DFT results

Cu1 Sr2 (I4/mmm)
functional: DFT (r2SCAN)
Drude plasma energy ħω_p averaged over directions: 4.130 eV
Drude plasma frequency for light polarized in the basal plane: 4.051 eV
Drude ħω_p (c-axis component): 4.285 eV
⟨ρλ⟩ (orientational average): 15.91 10⁻¹⁶ Ω m²
ab-plane ρ × λ: 15.37 10⁻¹⁶ Ω m²
ρ × λ parallel to the c axis: 17.11 10⁻¹⁶ Ω m²

Co4 Hf1 Sc1 (F$\bar{4}$3m)
functional: DFT (PBEsol)
Drude plasma energy ħω_p averaged over directions: 3.199 eV
⟨ρλ⟩ (orientational average): 10.96 10⁻¹⁶ Ω m²
ν (Hill average): 0.299
polycrystalline longitudinal elastic wave velocity v$_{l}$: 5.721 km s⁻¹
polycrystalline shear wave velocity: 3.061 km s⁻¹
θ$_{D}$^el: 434.8 K

C1 La3 Sb1 (Pm$\bar{3}$m)
functional: DFT (PBEsol)
Drude plasma energy ħω_p averaged over directions: 4.198 eV
⟨ρλ⟩ (orientational average): 14.09 10⁻¹⁶ Ω m²
ν (Hill average): 0.252
polycrystalline longitudinal elastic wave velocity v$_{l}$: 4.255 km s⁻¹
polycrystalline shear wave velocity: 2.449 km s⁻¹
θ$_{D}$^el: 270.8 K

Ba1 Ga2 (I4$_{1}$/amd)
functional: DFT (r2SCAN)
remark: doubtful
Drude plasma energy ħω_p averaged over directions: 2.759 eV
Drude plasma frequency for light polarized in the basal plane: 2.673 eV
Drude ħω_p (c-axis component): 2.924 eV